Simulation summary

- NF3 on unpassivated hexagonal La2O3(0001), adsorbed without dissociation, 0.83/nm²: r2SCAN+rVV10 (remark: at best metastable, as a reacted form is lower in r2SCAN+rVV10) substrate deformation energy E_def,sub 0.00 eV, E(adsorbate in adsorbed geometry) − E(relaxed free adsorbate) 0.00 eV, interaction energy between the deformed adsorbate and the deformed surface -0.33 eV, nonlocal correlation contribution to the adsorption energy (dispersion) -0.16 eV, zero-point energy change upon adsorption (ΔZPE) 0.02 eV, harmonic wavenumber of the highest-frequency adsorbate mode 1055 cm⁻¹
- HNMe2 adsorbed on Ge(100)-(2×1), with one SH and one H on each dimer, and every SH on the same side of the row, adsorbed without dissociation, 0.78/nm²: r2SCAN+rVV10 (remark: at best metastable, as a reacted form is lower in r2SCAN+rVV10) substrate deformation energy E_def,sub 0.03 eV, E(adsorbate in adsorbed geometry) − E(relaxed free adsorbate) 0.00 eV, interaction energy between the deformed adsorbate and the deformed surface -0.46 eV, nonlocal correlation contribution to the adsorption energy (dispersion) -0.20 eV
- CoCp2 adsorbed on bare GaN(10-10), adsorbed without dissociation, 1.01/nm²: r2SCAN+rVV10 (remark: partly dissociated, with a bond stretched by over 18%) substrate deformation energy E_def,sub 1.11 eV, E(adsorbate in adsorbed geometry) − E(relaxed free adsorbate) 5.05 eV, interaction energy between the deformed adsorbate and the deformed surface -7.88 eV, nonlocal correlation contribution to the adsorption energy (dispersion) -0.76 eV
- WF6 on AlN(0001) terminated by a 3:1 mix of OH and H2O on the top Al atoms, adsorbed without dissociation, 1.00/nm²: r2SCAN+rVV10 (remark: the slab has an unscreened polarization field; the surface is metastable, as it has a lower form; a bond of the surface opens) substrate deformation energy E_def,sub 3.18 eV, E(adsorbate in adsorbed geometry) − E(relaxed free adsorbate) 3.63 eV, interaction energy between the deformed adsorbate and the deformed surface -8.62 eV, nonlocal correlation contribution to the adsorption energy (dispersion) -0.41 eV
- EtSH adsorbed on bare Si(111), with adatoms and rest atoms (2×2), adsorbed without dissociation, 0.65/nm²: r2SCAN+rVV10 (remark: at best metastable, as a reacted form is lower in r2SCAN+rVV10) substrate deformation energy E_def,sub 0.06 eV, E(adsorbate in adsorbed geometry) − E(relaxed free adsorbate) 0.04 eV, interaction energy between the deformed adsorbate and the deformed surface -0.88 eV, nonlocal correlation contribution to the adsorption energy (dispersion) -0.21 eV
- O3 on TiN(111) covered by a full layer of F at the positions the next N atoms would take, adsorbed without dissociation, 1.08/nm²: r2SCAN+rVV10 (remark: an idealized termination; at best metastable, as a reacted form is lower in r2SCAN+rVV10; a bond of the surface opens) substrate deformation energy E_def,sub 2.92 eV, E(adsorbate in adsorbed geometry) − E(relaxed free adsorbate) 1.46 eV, interaction energy between the deformed adsorbate and the deformed surface -7.44 eV, nonlocal correlation contribution to the adsorption energy (dispersion) -0.32 eV, zero-point energy change upon adsorption (ΔZPE) 0.07 eV, harmonic wavenumber of the highest-frequency adsorbate mode 914 cm⁻¹
- EtNH2 adsorbed on bare monoclinic HfO2(-111), coverage 0.76 per nm², intact: r2SCAN+rVV10 substrate deformation energy E_def,sub 0.33 eV, E(adsorbate in adsorbed geometry) − E(relaxed free adsorbate) 0.04 eV, interaction energy between the deformed adsorbate and the deformed surface -2.06 eV, nonlocal correlation contribution to the adsorption energy (dispersion) -0.32 eV
- TiCl4 on clean Ag(111), adsorbed without dissociation, 0.87/nm²: r2SCAN+rVV10 substrate deformation energy E_def,sub 0.02 eV, E(adsorbate in adsorbed geometry) − E(relaxed free adsorbate) 0.22 eV, interaction energy between the deformed adsorbate and the deformed surface -1.13 eV, nonlocal correlation contribution to the adsorption energy (dispersion) -0.48 eV, zero-point energy change upon adsorption (ΔZPE) -0.01 eV, harmonic wavenumber of the highest-frequency adsorbate mode 474 cm⁻¹
- OH adsorbed on an α-cristobalite SiO2(101) slab carrying 4.9 NH2 per nm², adsorbed without dissociation, 0.61/nm²: r2SCAN+rVV10 (remark: the surface is metastable, as it has a lower form; at best metastable, as a reacted form is lower in r2SCAN+rVV10) substrate deformation energy E_def,sub 4.02 eV, E(adsorbate in adsorbed geometry) − E(relaxed free adsorbate) 0.00 eV, interaction energy between the deformed adsorbate and the deformed surface -4.70 eV, nonlocal correlation contribution to the adsorption energy (dispersion) -0.12 eV, zero-point energy change upon adsorption (ΔZPE) 0.18 eV, harmonic wavenumber of the highest-frequency adsorbate mode 3835 cm⁻¹
- InMe3 adsorbed on GaAs(110), with one OH on each top Ga and one H on each top As, adsorbed without dissociation, 0.74/nm²: r2SCAN+rVV10 (remark: the surface is metastable, as it has a lower form; at best metastable, as a reacted form is lower in r2SCAN+rVV10) substrate deformation energy E_def,sub 0.16 eV, E(adsorbate in adsorbed geometry) − E(relaxed free adsorbate) 0.13 eV, interaction energy between the deformed adsorbate and the deformed surface -1.41 eV, nonlocal correlation contribution to the adsorption energy (dispersion) -0.33 eV
- Cp2Ru on the clean GaP(110) surface, adsorbed without dissociation, 0.80/nm²: r2SCAN+rVV10 substrate deformation energy E_def,sub 0.12 eV, E(adsorbate in adsorbed geometry) − E(relaxed free adsorbate) 0.07 eV, interaction energy between the deformed adsorbate and the deformed surface -0.88 eV, nonlocal correlation contribution to the adsorption energy (dispersion) -0.44 eV
- ZrCl4 adsorbed on Cu(100), with half a layer of Cl in fourfold hollows (c(2×2)), coverage 0.99 per nm², intact: r2SCAN+rVV10 substrate deformation energy E_def,sub 0.00 eV, E(adsorbate in adsorbed geometry) − E(relaxed free adsorbate) 0.03 eV, interaction energy between the deformed adsorbate and the deformed surface -0.48 eV, nonlocal correlation contribution to the adsorption energy (dispersion) -0.36 eV, zero-point energy change upon adsorption (ΔZPE) 0.01 eV, harmonic wavenumber of the highest-frequency adsorbate mode 419 cm⁻¹
- N2O adsorbed on fluorinated rutile SnO2(110), with 4.7 terminal F and 4.7 bridging F per nm², coverage 0.78 per nm², intact: r2SCAN+rVV10 substrate deformation energy E_def,sub 0.01 eV, E(adsorbate in adsorbed geometry) − E(relaxed free adsorbate) 0.00 eV, interaction energy between the deformed adsorbate and the deformed surface -0.31 eV, nonlocal correlation contribution to the adsorption energy (dispersion) -0.13 eV, zero-point energy change upon adsorption (ΔZPE) 0.02 eV, harmonic wavenumber of the highest-frequency adsorbate mode 2357 cm⁻¹